DFT results

When the gas-phase reaction Mo(acac)3 → Mo(acac)2 + acac (acac: acetylacetonate) is calculated with ωB97M-V//PBE0-D3(BJ) (remark: not checked against measurements), the enthalpy of reaction at 298 K is 398.4 kJ/mol.
We ran PW6B95-D3(BJ)//ωB97X-D3(BJ) on the formation of WOCl₂ and CO₂ from WO₂Cl₂ and CO by gas-phase O-atom transfer (remark: the same calculation in ωB97M-V missed its lab check on transition metals' reaction enthalpies; strong spin-orbit coupling is left out) and found that its ΔH_rxn at 298 K is 114.9 kJ/mol.
We ran ωB97M-V//PBE0-D3(BJ) on the gas-phase reaction NbH(NMe2)4 → Nb(NMe2)3 + HNMe2 (remark: not checked against measurements) and found that its enthalpy of reaction at 298 K is 162.0 kJ/mol, its reaction Gibbs free energy at 298 K and 1 bar is 104 kJ/mol, its reaction Gibbs free energy at 500 K and 1 bar is 64 kJ/mol and its reaction Gibbs free energy at 700 K and 1 bar is 26 kJ/mol.
When the gas-phase reaction W(NEt2)6 → WH(NEt2)5 + EtN=CHMe is calculated with ωB97M(2)//PBE0-D3(BJ) (remark: not checked against measurements), the enthalpy of reaction at 298 K is 102.5 kJ/mol.
When MoF₆ + Al(C₂H₅)₃ → Mo(C₂H₅)F₅ + Al(C₂H₅)₂F (gas-phase ligand exchange) is calculated with r2SCAN-D4//ωB97X-D3(BJ) (remark: not checked against measurements), the ΔH_rxn at 298 K is -83.1 kJ/mol.
We ran ωB97M-V//ωB97X-D3(BJ) on the gas-phase reaction CH3CH2OH + Si(O)(OSiH3)2 → Si(OH)(OSiH3)2(OCH2CH3) (second reactant: a molecular model of a silanone, which is an Si=O; surface modeled: silica) (remark: not checked against measurements) and found that its ΔH_rxn at 298 K is -305.1 kJ/mol, its ΔG_rxn (100 °C, 1 bar) is -244.6 kJ/mol, its ΔG_rxn (200 °C, 1 bar) is -227.8 kJ/mol, its ΔG_rxn (300 °C, 1 bar) is -211.0 kJ/mol and its ΔG_rxn (400 °C, 1 bar) is -194.4 kJ/mol.
When the oxidative addition reaction NiCl₂ + NH₃ → NiH(NH₂)Cl₂ in the gas phase is calculated with r2SCAN-D4//ωB97X-D3(BJ) (ωB97X-V for some structures) (remark: the same calculation in ωB97M-V missed its lab check on transition metals' reaction enthalpies; spin-contaminated; a species has a lower, rearranged form), the ΔH_rxn at 298 K is 123.5 kJ/mol.
We ran ωB97M-V//PBE0-D3(BJ) on the gas-phase reaction AlCl2(NHiPr) → AlHCl2 + HN=CMe2 (remark: not checked against measurements) and found that its enthalpy of reaction at 298 K is 169.7 kJ/mol, its reaction Gibbs free energy at 298 K and 1 bar is 118 kJ/mol, its reaction Gibbs free energy at 500 K and 1 bar is 80 kJ/mol and its reaction Gibbs free energy at 700 K and 1 bar is 43 kJ/mol.
When the gas-phase reaction P(OMe)3 + NH3 → P(NH2)(OMe)2 + MeOH is calculated with ωB97M-V//PBE0-D3(BJ) (remark: not checked against measurements), the enthalpy of reaction at 298 K is 36.6 kJ/mol, the reaction Gibbs free energy at 298 K and 1 bar is 32 kJ/mol, the reaction Gibbs free energy at 500 K and 1 bar is 28 kJ/mol and the reaction Gibbs free energy at 700 K and 1 bar is 22 kJ/mol.
When the gas-phase reaction B(NEtMe)3 + HF → BF(NEtMe)2 + HNEtMe is calculated with ωB97M(2)//PBE0-D3(BJ) (remark: not checked against measurements), the enthalpy of reaction at 298 K is -62.3 kJ/mol.
When MoO₂F₂ + AlH(CH₃)₂ → MoH(O)₂F + Al(CH₃)₂F (gas-phase ligand exchange) is calculated with CCSD(T)//ωB97X-D3(BJ) (remark: not checked against measurements), the ΔH_rxn at 298 K is -78.7 kJ/mol.
We ran ωB97M-V//PBE0-D3(BJ) on the gas-phase reaction BiMe3 + H2O → BiMe2(OH) + CH4 (remark: not checked against measurements) and found that its enthalpy of reaction at 298 K is -36.8 kJ/mol, its reaction Gibbs free energy at 298 K and 1 bar is -37 kJ/mol, its reaction Gibbs free energy at 500 K and 1 bar is -38 kJ/mol and its reaction Gibbs free energy at 700 K and 1 bar is -37 kJ/mol.